{"formula": "NaCrO2", "sg": "P63/mmc, #194", "xc": "Boltzmann equation in r2SCAN+U", "remark": "without scattering by spins", "ratio of the best direction's lattice thermal conductivity to the worst's at 300 K by the Boltzmann equation in r2SCAN+U": 2.88, "lattice thermal conductivity in r2SCAN+U at 300 K in the worst direction [W/(m K)]": 11.5, "mean lattice thermal conductivity at 300 K by the Boltzmann equation in r2SCAN+U [W/(m K)]": 25.88}
{"formula": "Mn4RhS8", "sg": "C2/m, #12", "xc": "Boltzmann equation in r2SCAN", "remark": "without scattering by electrons or spins", "ratio of the best direction's lattice thermal conductivity to the worst's at 300 K by the Boltzmann equation in r2SCAN": 1.56, "lattice thermal conductivity in its worst direction at 300 K by the Boltzmann equation in r2SCAN [W/(m K)]": 4.23, "mean lattice thermal conductivity in r2SCAN at 300 K [W/(m K)]": 5.42}
{"formula": "Ag2ZnSnS4", "sg": "I-42m", "xc": "ensemble Monte Carlo (on r2SCAN's valleys corrected by HSE06)", "mean velocity of electrons over their first 50 nm at 100 kV/cm [10⁷ cm/s]": 2.57, "drift velocity of electrons at 100 kV/cm [10⁷ cm/s]": 1.17}
{"formula": "SrTi6O13", "sg": "P-1, #2", "xc": "r2SCANh", "calculated band gap [eV]": 4.1}
{"formula": "(104) Ti4WIr3 surface", "sg": "I4/mmm, #139", "xc": "DFT-r2SCAN", "work function [eV]": 3.9}
{"formula": "Sc4Bi3Se", "sg": "P4/mmm", "case": "element: Se", "xc": "r2SCAN+rVV10, harmonic", "root-mean-square displacement of Se along one axis at 298 K by r2SCAN [Å]": 0.095}
{"formula": "NaPO3", "sg": "P21/c, #14", "xc": "DFT-r2SCAN", "lattice thermal conductivity in its best direction at 300 K by the Boltzmann equation in r2SCAN [W/(m K)]": 1.38}
{"formula": "Bi2WO6", "sg": "Aea2, #41", "xc": "G0W0 with spin-orbit coupling", "calculated band gap [eV]": 3.6}
{"formula": "SrAl(BO3)F2", "sg": "P-62c, #190", "xc": "DFT-r2SCAN", "volume [Å³ per atom]": 11}
{"formula": "ordered CdSe0.5S0.5", "sg": "P3m1, #156", "xc": "Boltzmann equation in r2SCAN+rVV10", "share of the lattice thermal conductivity that is tunnelling between modes at 300 K by the Boltzmann equation in r2SCAN [%]": 0.91, "ratio of the best direction's lattice thermal conductivity to the worst's at 300 K by the Boltzmann equation in r2SCAN": 1.07, "lattice thermal conductivity in its worst direction at 300 K by the Boltzmann equation in r2SCAN [W/(m K)]": 6.13, "mean width of the phonons, as a share of their frequency, at 300 K by the Boltzmann equation in r2SCAN [%]": 1.91, "mean lattice thermal conductivity at 300 K by the Boltzmann equation in r2SCAN [W/(m K)]": 6.40}
{"formula": "LaHfRh", "sg": "Pnma", "xc": "r2SCAN+rVV10", "bulk modulus [GPa]": 84}
{"formula": "Sb2TeSe2", "sg": "C2/m", "xc": "r2SCAN+rVV10", "lattice thermal conductivity along c at 300 K by the Boltzmann equation in r2SCAN [W/(m K)]": 0.85, "mean lattice thermal conductivity with one isotope of each element at 300 K by the Boltzmann equation in r2SCAN [W/(m K)]": 0.95, "share of the heat-carrying phonons' scattering that is by four-phonon collisions at 300 K by the Boltzmann equation in r2SCAN [%]": 8.3}
{"formula": "K3ThF7", "sg": "Cm, #8", "xc": "G0W0 from r2SCAN", "calculated excess of the least direct gap over the band gap by G0W0, before the exciton [eV]": 0.07}
{"formula": "Ti2ZnAl", "sg": "P4/mmm, #123", "xc": "DFT-r2SCAN", "energy above competing phases [meV/atom]": -9, "cohesive energy [eV/atom]": 3.97, "states at Fermi level [per eV per atom]": 0.28}
{"formula": "CuMg2GaSe4", "sg": "I-42m, #121", "xc": "DD-RSH-CAM with spin-orbit coupling", "calculated excess of the least direct gap over the band gap by DD-RSH-CAM [eV]": 0.00}
{"formula": "Hf3SnO8", "sg": "P1, #1", "case": "temperature: 300", "xc": "DFT-r2SCAN", "lattice thermal conductivity in r2SCAN at 300 K in the best direction [W/(m K)]": 7.66, "mean lattice thermal conductivity with one isotope of each element at 300 K by the Boltzmann equation in r2SCAN [W/(m K)]": 6.91, "share of the heat-carrying phonons' scattering that is by four-phonon collisions at 300 K by the Boltzmann equation in r2SCAN [%]": 4.5, "free path beyond which half of the heat is carried at 300 K by the Boltzmann equation in r2SCAN [nm]": 44.9, "lattice thermal conductivity along a at 300 K by the Boltzmann equation in r2SCAN [W/(m K)]": 7.43, "lattice thermal conductivity along b at 300 K by the Boltzmann equation in r2SCAN [W/(m K)]": 7.36}